Simulation summary

Q: What does r2SCAN give for Ru$_2$ZrSi (No. 225)?
A: The minimum ruthenium–silicon bond distance d$_{min}$ is 2.67 angstrom and the minimum ruthenium–zirconium bond distance d$_{min}$ is 2.67 angstrom.

Task: estimate the r2SCAN result for LiOsO3 (R-3c).
Answer: minimum lithium–oxygen bond distance d$_{min}$ 1.91 angstrom and minimum osmium–oxygen bond distance d$_{min}$ 1.94 angstrom

Q: What does r²SCAN+rVV10 give for C$_{12}$H$_{12}$CrO$_6$ (No. 146)?
A: The minimum hydrogen–oxygen bond distance d$_{min}$ is 0.99 angstrom, the minimum hydrogen–carbon bond distance d$_{min}$ is 1.08 angstrom, the minimum carbon–oxygen bond distance d$_{min}$ is 1.16 angstrom, the smallest carbon–carbon separation d$_{min}$ is 1.40 angstrom and the minimum chromium–carbon bond distance d$_{min}$ is 1.82 angstrom.

Task: estimate the r2SCAN result for Ta$_2$W$_2$O$_{11}$ (No. 5).
Answer: minimum tungsten–oxygen bond distance d$_{min}$ 1.79 angstrom and minimum tantalum–oxygen bond distance d$_{min}$ 1.81 angstrom

Task: estimate the r²SCAN+rVV10 result for K$_4$LaAc$_3$Se$_8$ (No. 166).
Answer: minimum lanthanum–selenium bond distance d$_{min}$ 3.05 angstrom, minimum actinium–selenium bond distance d$_{min}$ 3.11 angstrom and minimum potassium–selenium bond distance d$_{min}$ 3.34 angstrom

Task: estimate the r2SCAN result for Ac$_6$NpO$_{12}$ (No. 148).
Answer: minimum neptunium–oxygen bond distance d$_{min}$ 2.09 angstrom and minimum actinium–oxygen bond distance d$_{min}$ 2.44 angstrom

Task: estimate the r2SCAN result for Na$_3$NpZr$_2$S$_6$ (No. 12).
Answer: minimum zirconium–sulfur bond distance d$_{min}$ 2.63 angstrom, minimum sodium–sulfur bond distance d$_{min}$ 2.77 angstrom and minimum neptunium–sulfur bond distance d$_{min}$ 2.77 angstrom

Q: What does r2SCAN give for Ba$_2$PdPt$_3$Ga$_4$ (No. 115)?
A: The minimum palladium–gallium bond distance d$_{min}$ is 2.56 angstrom, the minimum platinum–gallium bond distance d$_{min}$ is 2.56 angstrom and the minimum barium–palladium bond distance d$_{min}$ is 3.40 angstrom.

Task: estimate the r²SCAN+U+rVV10 result for Tl$_2$VBr$_2$Cl$_4$ (No. 71).
Answer: minimum vanadium–chlorine bond distance d$_{min}$ 2.30 angstrom, minimum vanadium–bromine bond distance d$_{min}$ 2.51 angstrom and minimum thallium–bromine bond distance d$_{min}$ 3.42 angstrom

Q: What does r2SCAN give for Y2AgO4 (I4/mmm)?
A: The minimum silver–oxygen bond distance d$_{min}$ is 2.01 angstrom and the minimum yttrium–oxygen bond distance d$_{min}$ is 2.29 angstrom.

Q: What does r²SCAN+U+rVV10 give for CrF$_4$ (No. 14)?
A: The minimum chromium–fluorine bond distance d$_{min}$ is 1.73 angstrom.

Task: estimate the r2SCAN result for SrCoAuP (No. 129).
Answer: minimum cobalt–phosphorus bond distance d$_{min}$ 2.22 angstrom, smallest gold–gold separation d$_{min}$ 2.72 angstrom and minimum strontium–phosphorus bond distance d$_{min}$ 3.15 angstrom

Q: What does r2SCAN give for Ni$_9$AlSn$_2$ (No. 123)?
A: The minimum nickel–aluminum bond distance d$_{min}$ is 2.48 angstrom, the smallest nickel–nickel separation d$_{min}$ is 2.48 angstrom and the minimum nickel–tin bond distance d$_{min}$ is 2.58 angstrom.

Q: What does r2SCAN give for MnPt$_2$Au$_6$ (No. 12)?
A: The minimum platinum–gold bond distance d$_{min}$ is 2.80 angstrom, the minimum manganese–gold bond distance d$_{min}$ is 2.81 angstrom and the smallest gold–gold separation d$_{min}$ is 2.84 angstrom.

Q: What does r²SCAN+rVV10 give for NaAuSiH$_6$ (No. 1)?
A: The minimum silicon–hydrogen bond distance d$_{min}$ is 1.48 angstrom, the minimum gold–hydrogen bond distance d$_{min}$ is 1.63 angstrom and the minimum sodium–hydrogen bond distance d$_{min}$ is 2.23 angstrom.

Task: estimate the r²SCAN+rVV10 result for Hg2TeO4 (C2/c).
Answer: minimum tellurium–oxygen bond distance d$_{min}$ 1.87 angstrom and minimum mercury–oxygen bond distance d$_{min}$ 2.12 angstrom